DFT results

| formula | symmetry | case | functional | remark | result |
|---|---|---|---|---|---|
| Fm-3m Pt(100) on top of Fm-3m CeO2(111) | - | - | r2SCAN+rVV10 | this method failed a lab check: work of separation | ideal work of separation (W_sep) 1.67 J/m² |
| P6_3mc AlN(11-20) covered by R-3m HgIn(01-12) | - | - | r2SCAN+rVV10 with HSE06 band edges | this method failed a lab check: a barrier's change between two metals on one substrate | electron barrier height 2.74 eV; hole barrier height 2.90 eV |
| Fm-3m NaF(100) covered by Fm-3m NbN(100), fit 2 | - | - | r2SCAN+rVV10 with HSE06 band edges | this method failed a lab check: a barrier's change between two metals on one substrate | electron barrier height 2.20 eV; hole barrier height 6.64 eV |
| NiTe2/1L Sb2Te3 junction | - | - | r2SCAN+rVV10 | - | unrelaxed work of adhesion 0.316 J/m²; vertical separation d_z at the interface 3.37 Å; work function Φ of the contact 4.65 eV; change in vacuum level upon adsorption of the 2D material -0.139 eV |
| bilayer of RuOCl2 | - | - | r2SCAN+rVV10 | - | work of adhesion (W_ad) 0.270 J/m²; interlayer shear stiffness 32.9 GPa/nm; vertical distance between the layers' facing surface atoms 2.43 Å |
| PtSeS/HfSe2 bilayer | - | - | r2SCAN+rVV10 with HSE06 band edges | this method failed a lab check: barrier for holes | valence band discontinuity ΔE_v (positive if higher in HfSe2) 0.811 eV |
| Fm-3m NaF(100) on top of P6_3mc CdSe(10-10), fit 2 | - | - | r2SCAN+rVV10 | - | ideal work of separation (W_sep) 0.269 J/m²; minimum interfacial distance 2.41 Å; interface dipole Δ -1.67 eV |
| Sb2Te2Se on MoSi2N4 | - | - | r2SCAN+rVV10 with HSE06 band edges | - | conduction band discontinuity ΔE_c (positive if higher in Sb2Te2Se) -0.818 eV |
| P4_2/mnm CrO2(110) on top of P6_3/mmc PdTe(10-10) | - | - | r2SCAN+rVV10 | - | ideal work of separation (W_sep) 0.731 J/m²; minimum interfacial distance 1.92 Å; contact potential difference V_CPD 1.15 eV |
| Pm-3m KMgF3(100) on Pm-3m SrTiO3(100) | - | - | r2SCAN+rVV10 with HSE06 band edges | - | valence band discontinuity ΔE_v (positive if higher in KMgF3) -3.92 eV; conduction band discontinuity ΔE_c (positive if higher in KMgF3) 2.55 eV |
| P6_3/mmc La(0001) on top of P6_3/mmc InGaO3(0001) | - | - | r2SCAN+rVV10 | this method failed a lab check: work of separation | ideal work of separation (W_sep) 3.85 J/m² |
| Fm-3m KBr(100) on top of I4/mmm Li2CN2(213), fit 2 | - | - | r2SCAN+rVV10 | - | ideal work of separation (W_sep) 0.290 J/m²; minimum interfacial distance 2.61 Å; interface dipole Δ -0.582 eV |
| Fm-3m NaCl(100) on top of Fd-3m Ge(100) | - | - | r2SCAN+rVV10 | - | ideal work of separation (W_sep) 0.374 J/m²; minimum interfacial distance 2.91 Å; interface dipole Δ -1.59 eV |
| P6_222 NbGe2(10-10) on top of F-43m SiC(110) | - | - | r2SCAN+rVV10 | - | minimum interfacial distance 2.07 Å; interface dipole Δ -1.38 eV |
| C49-TiSi2 on InAs(110) | - | - | r²SCAN | - | interfacial energy γ 0.672 J/m² |
| P-3m1 CaO2H2(0001) on top of P6_3/mmc MoS2(0001) | - | - | r2SCAN+rVV10 | - | ideal work of separation (W_sep) 0.247 J/m²; minimum interfacial distance 2.47 Å; interface dipole Δ -0.177 eV |
| a-Al2O3 with a RuTa metal gate | - | - | r²SCAN | a learned potential made the glass | work function of the separated electrode 4.05 eV; unrelaxed W_sep 2.57 J/m² |
| Cmcm Hf3AlN(021) on Fm-3m MgO(100) | - | - | r2SCAN+rVV10 with HSE06 band edges | this method failed a lab check: a barrier's change between two metals on one substrate | electron barrier height 2.14 eV; hole barrier height 4.55 eV |
| PbSn3O8 | #10 | - | HSE06 | - | calculated minimum direct band gap 1.89 eV |
| Fm-3m CaF2(111) on P63/m LaBr3(10-10) | - | - | r2SCAN+rVV10 | - | ideal work of separation (W_sep) 0.135 J/m²; minimum interfacial distance 2.92 Å; interface dipole Δ 0.0968 eV |
| P63/mmc Mg(0001) on Cmcm YGe(001) | - | - | r2SCAN+rVV10 | - | ideal work of separation (W_sep) 1.35 J/m²; minimum interfacial distance 2.72 Å; contact potential difference V_CPD 0.607 eV |
| F-43m ZnS(110) on Pnma CaTiO3(100) | - | - | r2SCAN+rVV10 with HSE06 band edges | - | valence band discontinuity ΔE_v (positive if higher in ZnS) 2.34 eV; conduction band discontinuity ΔE_c (positive if higher in ZnS) 1.82 eV |
| a-Si0.6Al0.4O1.54N0.17/GaN interface | - | - | r²SCAN | a learned potential made the glass | dielectric film density 2.42 g/cm^3; electronic contribution to the insulator's dielectric constant 2.40 |
| W4Re | #139 | partner: MgO(001) | r2SCAN+rVV10 | - | work of adhesion W_ad on MgO(001) (r2SCAN+rVV10) 2.88 J/m² |
| Fm-3m LiF(100) covered by I4/mcm Zr2Si(211) | - | - | r2SCAN+rVV10 with HSE06 band edges | this method failed a lab check: a barrier's change between two metals on one substrate | electron barrier height 4.59 eV; hole barrier height 7.26 eV |
| F-43m GaSb(111)A on R-3m Bi2Se3(0001) | - | - | r2SCAN+rVV10 with HSE06 band edges | - | valence band discontinuity ΔE_v (positive if higher in GaSb) 1.11 eV; conduction band discontinuity ΔE_c (positive if higher in GaSb) 1.50 eV |
| P6_3/mmc V2AlC(0001) on top of F-43m AlSb(110) | - | - | r2SCAN+rVV10 | - | minimum interfacial distance 2.55 Å; interface dipole Δ 0.542 eV |
| I4/mmm WSi2(101) on Imma Zn2SnO4(100) [spinel (110)] | - | - | r2SCAN+rVV10 with HSE06 band edges | this method failed a lab check: a barrier's change between two metals on one substrate | electron barrier height 1.46 eV; hole barrier height 1.36 eV |
| Be3Ga8GeSi2B2As16 | P-4 | - | r²SCAN | - | shear modulus G 58 GPa; E 141 GPa |
| Fm-3m NaF(100) on Fm-3m KI(100) | - | - | r2SCAN+rVV10 with HSE06 band edges | - | valence band discontinuity ΔE_v (positive if higher in NaF) -2.63 eV; conduction band discontinuity ΔE_c (positive if higher in NaF) 1.49 eV |
| P4_2/mnm MgSb2O6(100) covered by Fm-3m LaBi(100) | - | - | r2SCAN+rVV10 with HSE06 band edges | this method failed a lab check: a barrier's change between two metals on one substrate | electron barrier height -0.00242 eV; hole barrier height 3.27 eV |
| Mo(100)/1L InSe junction | - | - | r2SCAN+rVV10 | the sheet didn't stay whole | unrelaxed work of adhesion 4.78 J/m²; vertical separation d_z at the interface 1.76 Å; work function Φ of the contact 3.92 eV; change in vacuum level upon adsorption of the 2D material 1.29 eV |